Formula  Symmetry  Functional  Remark  Result
SrNiZn  P-6m2  r²SCAN  -  electrons per atom (filled shells, Ni 3d) 9.2; band centre from the Fermi level (filled shells, Ni 3d) -1.39 eV; electrons per atom (filled shells, Zn 3d) 10; band centre from the Fermi level (filled shells, Zn 3d) -7.35 eV
Ca1 Ge2 Ni4 Sr1  P-6m2  r²SCAN  metallic, and in good metals electrons carry most of the heat  bulk over shear modulus 2.15; longitudinal sound speed 4.78 km/s; transverse sound speed 2.57 km/s; mean sound speed 2.86 km/s; Debye temperature 324 K; minimum lattice thermal conductivity 0.80 W/(m K)